First-principles data

r2SCAN+rVV10 run on CsMg4BiSb2 (P4/mmm) finished: Mg–Sb nearest-neighbor distance = 2.82 Å, Mg–Bi nearest-neighbor distance = 3.02 Å, Cs–Sb nearest-neighbor distance = 4.09 Å
r2SCAN+U run on KCr2HfO8 (C2/m) finished: Cr–O nearest-neighbor distance = 1.59 Å, Hf–O nearest-neighbor distance = 2.05 Å, K–O nearest-neighbor distance = 2.82 Å
r2SCAN+U+rVV10 run on TlVI3 (#15) finished: V–I nearest-neighbor distance = 2.83 Å, Tl–I nearest-neighbor distance = 3.47 Å
r2SCAN run on TiSnSb (#70) finished: NN Ti–Ti separation = 2.81 Å, Ti–Sn nearest-neighbor distance = 2.89 Å, Ti–Sb nearest-neighbor distance = 2.90 Å
r2SCAN run on YbIn2P2 (#166) finished: In–P nearest-neighbor distance = 2.62 Å, Yb–P nearest-neighbor distance = 2.89 Å
r2SCAN run on HfZrIr2As2 (#6) finished: Hf–Ir nearest-neighbor distance = 2.63 Å, Ir–As nearest-neighbor distance = 2.63 Å, Zr–Ir nearest-neighbor distance = 2.65 Å
r2SCAN run on Nb7As4 (#12) finished: Nb–As nearest-neighbor distance = 2.54 Å
r2SCAN+rVV10 run on Sr(SH)I (#186) finished: H–S nearest-neighbor distance = 1.34 Å, Sr–S nearest-neighbor distance = 2.94 Å, H–I nearest-neighbor distance = 3.19 Å
r2SCAN run on Zr2Pt9Ag (P4/mmm) finished: Zr–Pt nearest-neighbor distance = 2.77 Å, NN Pt–Pt separation = 2.82 Å, Pt–Ag nearest-neighbor distance = 2.83 Å
r2SCAN run on TmNiSn (#62) finished: Ni–Sn nearest-neighbor distance = 2.56 Å, Tm–Ni nearest-neighbor distance = 2.95 Å
r2SCAN run on V5Mo4Zn (#123) finished: V–Mo nearest-neighbor distance = 2.60 Å, V–Zn nearest-neighbor distance = 2.64 Å
r2SCAN+rVV10 run on KLi2I3 (#115) finished: Li–I nearest-neighbor distance = 2.73 Å, K–I nearest-neighbor distance = 3.69 Å
r2SCAN+U run on KLaMnWO6 (P21) finished: W–O nearest-neighbor distance = 1.83 Å, Mn–O nearest-neighbor distance = 2.13 Å, La–O nearest-neighbor distance = 2.43 Å, K–O nearest-neighbor distance = 2.65 Å
r2SCAN run on Ca3RhPd2 (#65) finished: Ca–Rh nearest-neighbor distance = 2.96 Å, Ca–Pd nearest-neighbor distance = 2.99 Å
r2SCAN+U+rVV10 run on LiTl3Co2Cl8 (#164) finished: Co–Cl nearest-neighbor distance = 2.23 Å, Li–Cl nearest-neighbor distance = 2.53 Å, Tl–Cl nearest-neighbor distance = 2.96 Å
r2SCAN+rVV10 run on Rb2ZrSe3 (#63) finished: Zr–Se nearest-neighbor distance = 2.47 Å, Rb–Se nearest-neighbor distance = 3.43 Å
r2SCAN run on LaCuAgIn (F-43m) finished: Cu–In nearest-neighbor distance = 3.05 Å, La–Ag nearest-neighbor distance = 3.05 Å
r2SCAN run on TbCoGa (#62) finished: Co–Ga nearest-neighbor distance = 2.54 Å, Tb–Co nearest-neighbor distance = 2.87 Å
r2SCAN+U+rVV10 run on NaTl3Mn2Cl9 (#164) finished: Mn–Cl nearest-neighbor distance = 2.39 Å, Na–Cl nearest-neighbor distance = 2.62 Å, Tl–Cl nearest-neighbor distance = 3.46 Å
r2SCAN+rVV10 run on Ca3CdSe4 (#123) finished: Cd–Se nearest-neighbor distance = 2.86 Å, Ca–Se nearest-neighbor distance = 2.88 Å
r2SCAN run on HfZrFeGe2 (#12) finished: Fe–Ge nearest-neighbor distance = 2.33 Å, Hf–Ge nearest-neighbor distance = 2.74 Å, Zr–Ge nearest-neighbor distance = 2.77 Å
r2SCAN+rVV10 run on Cs2OsS4 (#11) finished: Os–S nearest-neighbor distance = 2.16 Å, Cs–S nearest-neighbor distance = 3.43 Å
r2SCAN+rVV10 run on AgHgNpCl6 (#149) finished: Hg–Cl nearest-neighbor distance = 2.68 Å, Ag–Cl nearest-neighbor distance = 2.72 Å, Np–Cl nearest-neighbor distance = 2.74 Å
r2SCAN run on KLuP2S6 (#2) finished: P–S nearest-neighbor distance = 2.00 Å, Lu–S nearest-neighbor distance = 2.72 Å, K–S nearest-neighbor distance = 3.15 Å
r2SCAN+rVV10 run on Sr2Au2Sb (#71) finished: NN Au–Au separation = 2.76 Å, Au–Sb nearest-neighbor distance = 3.02 Å, Sr–Au nearest-neighbor distance = 3.21 Å
r2SCAN run on Pd12Au3Ge (#123) finished: Pd–Ge nearest-neighbor distance = 2.69 Å, NN Pd–Pd separation = 2.69 Å, Pd–Au nearest-neighbor distance = 2.80 Å
r2SCAN run on Ca3Rh2Zn4 (#12) finished: Rh–Zn nearest-neighbor distance = 2.46 Å, Ca–Rh nearest-neighbor distance = 3.00 Å, Ca–Zn nearest-neighbor distance = 3.07 Å
r2SCAN run on Sr3LaCu2O8 (Amm2) finished: Cu–O nearest-neighbor distance = 1.92 Å, La–O nearest-neighbor distance = 2.40 Å, Sr–O nearest-neighbor distance = 2.46 Å
r2SCAN run on CrFeZn2 (P4mm) finished: NN Cr–Cr separation = 2.57 Å, NN Fe–Fe separation = 2.57 Å, NN Zn–Zn separation = 2.57 Å
r2SCAN+U run on AcRhPuO6 (#149) finished: Rh–O nearest-neighbor distance = 2.02 Å, Pu–O nearest-neighbor distance = 2.10 Å, Ac–O nearest-neighbor distance = 2.51 Å
r2SCAN+rVV10 run on C15H10F5NO (#9) finished: H–N nearest-neighbor distance = 1.02 Å, C–H nearest-neighbor distance = 1.08 Å, C–O nearest-neighbor distance = 1.23 Å, C–F nearest-neighbor distance = 1.33 Å, NN C–C separation = 1.38 Å
r2SCAN run on Sr2GaGe (#11) finished: Ga–Ge nearest-neighbor distance = 2.64 Å, Sr–Ge nearest-neighbor distance = 3.30 Å